## surface reaction CH3OH_ads → CH3O_ads + H_ads on Mo(110) with 8.9 × 10¹⁴ cm⁻² of preadsorbed Cl, periodic surface cell of 1.12 square nanometres
harmonic transition-state theory on RPBE//rev-vdW-DF2 results
remark: the reactant is unbound in this method, so this means little
log10 k_f(200 °C) in s⁻¹: -4.9
log10 k_f(300 °C) in s⁻¹: -2.3
log10 k_f(400 °C) in s⁻¹: -0.5

## the reaction N2H4* → 2 NH2* on Rh(211) precovered with 9.4 NH per nm², 1.07 nm² cell
harmonic transition-state theory on r2SCAN+rVV10//rev-vdW-DF2 results
remark: the same calculation in rev-vdW-DF2 missed its lab check on clean surfaces' barriers; the barrier may be too high, as the path starts above the reactants' lowest state; the layer rearranges into a higher form than its reference, and a lower one may exist; the slab's lower magnetic state isn't used
log10 k_f(200 °C) in s⁻¹: 3.1
log10 k_f(300 °C) in s⁻¹: 4.8
log10 k_f(400 °C) in s⁻¹: 5.9
base-10 logarithm of the per-site reverse rate constant in s⁻¹ at 300 °C and unit coverages: -9.2

## CH3C(CH2)NH(ads) → CH2C(CH2)NH(ads) + H(ads) on HfN(100) with mixed Hf/N termination
harmonic transition-state theory on RPBE//rev-vdW-DF2 results
log10 k_f(200 °C) in s⁻¹: 0.3
log10 k_f(300 °C) in s⁻¹: 2.4
log10 k_f(400 °C) in s⁻¹: 3.8
base-10 logarithm of the per-site reverse rate constant in s⁻¹ at 300 °C and unit coverages: 2.1

## breakup of surface-bound CH3OH into adsorbed CH3 and OH fragments on the (0001) face of ruthenium already carrying 2.9 PF3 per square nanometer, periodic surface cell of 1.02 square nanometres
harmonic transition-state theory on rev-vdW-DF2 results
remark: this method missed its lab check on clean surfaces' barriers; the program warned about an electronic state
log10 k_f(200 °C) in s⁻¹: -3.2
log10 k_f(300 °C) in s⁻¹: -0.3
log10 k_f(400 °C) in s⁻¹: 1.8
base-10 logarithm of the per-site reverse rate constant in s⁻¹ at 300 °C and unit coverages: -8.0
common logarithm of the reaction probability per surface collision from the gas phase at 300 °C, layer blocking not included: -8.9

## elementary step Si2H6* ⟶ SiH3SiH2* + H* on an Ir(211) surface precovered with hexafluoroacetylacetonate at 1.6 nm⁻², 1.82 nm² cell, hfac: hexafluoroacetylacetonate
harmonic transition-state theory on optB88-vdW//rev-vdW-DF2 results
remark: the same calculation in rev-vdW-DF2 missed its lab check on clean surfaces' barriers; it may split as it lands
log10 k_f(200 °C) in s⁻¹: 8.4
log10 k_f(300 °C) in s⁻¹: 8.9
log10 k_f(400 °C) in s⁻¹: 9.2

## splitting of surface-bound SiH2F into surface-bound SiHF and one hydrogen adatom on the nickel/silicon-terminated (010) face of NiSi (b the shortest axis, c the longest)
harmonic transition-state theory on r2SCAN+rVV10//rev-vdW-DF2 results
remark: the same calculation in rev-vdW-DF2 missed its lab check on barriers; a bond is so stretched that an adsorbate may be little more than its pieces; the saddle has no imaginary mode on a rigid slab; the barrier may be too low, as DFT didn't follow the whole path
log10 k_f(200 °C) in s⁻¹: 10.2
log10 k_f(300 °C) in s⁻¹: 10.7
log10 k_f(400 °C) in s⁻¹: 11.0

## elementary step Si3H8* → SiH3SiH2* + SiH3* over the Si termination of CoSi2(111) in the presence of preadsorbed cobalt (5.4 atoms/nm²), periodic surface cell of 1.12 square nanometres
harmonic transition-state theory on r2SCAN+rVV10//rev-vdW-DF2 results
remark: the same calculation in rev-vdW-DF2 missed its lab check on clean surfaces' barriers; may include the slab's own magnetism; a pose with a barely broken bond is lower; an adsorbed state may be short-lived; it may split as it lands; the program warned about an electronic state; the path may rise further; only an estimate, as no saddle converged
log10 k_f(200 °C) in s⁻¹: 9.7
log10 k_f(300 °C) in s⁻¹: 10.3
log10 k_f(400 °C) in s⁻¹: 10.7

## reaction ScCp3* → ScCp2* + (Cp)* on Sc/Si-terminated ScSi(010) (axes c < a < b)
harmonic transition-state theory on r2SCAN+rVV10//rev-vdW-DF2 results
remark: the same calculation in rev-vdW-DF2 missed its lab check on barriers; an adsorbate's ring lies on the surface, and has nearly left its metal; only an estimate, as no saddle converged
log10 k_f(200 °C) in s⁻¹: 12.6
log10 k_f(300 °C) in s⁻¹: 12.7
log10 k_f(400 °C) in s⁻¹: 12.8

## reaction HfCpCl3* → HfCl3* + (Cp)* on Si-terminated HfSi(210) (axes b < c < a)
harmonic transition-state theory on rev-vdW-DF2 results
remark: this method missed its lab check on barriers; DFT didn't follow the whole path
log10 k_f(200 °C) in s⁻¹: 6.0
log10 k_f(300 °C) in s⁻¹: 7.3
log10 k_f(400 °C) in s⁻¹: 8.2
base-10 logarithm of the per-site reverse rate constant in s⁻¹ at 300 °C and unit coverages: 5.7
log10 of the reactive uptake coefficient per gas-surface collision at T = 300 °C: 0.0

## Al(N(CH3)2)2(Cp)(a) → Al(N(CH3)2)2(a) + Cp(a) on aluminum-terminated RuAl(100)
harmonic transition-state theory on r2SCAN+rVV10//rev-vdW-DF2 results
remark: the same calculation in rev-vdW-DF2 missed its lab check on barriers; an adsorbate's ring lies on the surface, and has nearly left its metal
log10 k_f(200 °C) in s⁻¹: 9.2
log10 k_f(300 °C) in s⁻¹: 10.1
log10 k_f(400 °C) in s⁻¹: 10.7

## AlH(CH3)2* → Al(CH3)2* + H* on Al/Rh-terminated RhAl(110) with 3.0 preadsorbed CH2CHCH2 per nm², periodic surface cell of 1.01 square nanometres
harmonic transition-state theory on optB88-vdW//rev-vdW-DF2 results
remark: the same calculation in rev-vdW-DF2 missed its lab check on clean surfaces' barriers
log10 k_f(200 °C) in s⁻¹: 11.5
log10 k_f(300 °C) in s⁻¹: 11.8
log10 k_f(400 °C) in s⁻¹: 12.0
base-10 logarithm of the per-site reverse rate constant in s⁻¹ at 300 °C and unit coverages: 10.4
common logarithm of the reaction probability per surface collision from the gas phase at 300 °C, layer blocking not included: 0.0

## splitting of CH3NH* into CH3* and NH* on the NiAl(100) surface with aluminum as the outermost layer
harmonic transition-state theory on rev-vdW-DF2 results
remark: this method missed its lab check on barriers
log10 k_f(200 °C) in s⁻¹: -7.7
log10 k_f(300 °C) in s⁻¹: -3.9
log10 k_f(400 °C) in s⁻¹: -1.2
base-10 logarithm of the per-site reverse rate constant in s⁻¹ at 300 °C and unit coverages: -9.2

## reaction Ti(CH3)(Cp)* → Ti(Cp)* + CH3* on Si/Ti-terminated C54-TiSi2(131) (axes a < b < c)
harmonic transition-state theory on RPBE//rev-vdW-DF2 results
log10 k_f(200 °C) in s⁻¹: 2.1
log10 k_f(300 °C) in s⁻¹: 4.1
log10 k_f(400 °C) in s⁻¹: 5.4
base-10 logarithm of the per-site reverse rate constant in s⁻¹ at 300 °C and unit coverages: 8.8

## cyclo[CH(SiH2)CHCHCHCH]* → (Cp)* + SiH2* on the Mo/Si-terminated tetragonal MoSi2(110) surface
harmonic transition-state theory on RPBE//rev-vdW-DF2 results
log10 k_f(200 °C) in s⁻¹: 7.7
log10 k_f(300 °C) in s⁻¹: 8.8
log10 k_f(400 °C) in s⁻¹: 9.6
base-10 logarithm of the per-site reverse rate constant in s⁻¹ at 300 °C and unit coverages: 8.8

## Ni(tmeda)Cl2(ads) + Al(CH3)2Cl(ads) → Ni(tmeda)Cl(ads) + Al(CH3)2Cl2(ads) on Ni2Al3(10-11) with Al termination, tmeda: tetramethylethylenediamine
harmonic transition-state theory on optB88-vdW//rev-vdW-DF2 results
remark: the same calculation in rev-vdW-DF2 missed its lab check on barriers; only an estimate, as no saddle converged; further bonds break past the saddle
log10 of the forward rate constant in site⁻¹ s⁻¹ at 200 °C and unit coverages: 8.6
log10 of the forward rate constant in site⁻¹ s⁻¹ at 300 °C and unit coverages: 9.3
log10 of the forward rate constant in site⁻¹ s⁻¹ at 400 °C and unit coverages: 9.8
base-10 logarithm of the per-site reverse rate constant in s⁻¹ at 300 °C and unit coverages: 5.6

## TaCl5(ads) → TaCl4(ads) + Cl(ads) on Al3Ta(110) (Al termination, H precoverage 17.2 nm⁻²), periodic surface cell of 1.4 square nanometres
harmonic transition-state theory on rev-vdW-DF2 results
remark: this method missed its lab check on clean surfaces' barriers; the surface itself rearranges; it may split as it lands; the search may have missed a lower arrangement of the layer; may include a further rebuilding of the surface; may be too fast, as any rise to the separated fragments isn't counted
log10 k_f(200 °C) in s⁻¹: 10.9
log10 k_f(300 °C) in s⁻¹: 11.1
log10 k_f(400 °C) in s⁻¹: 11.2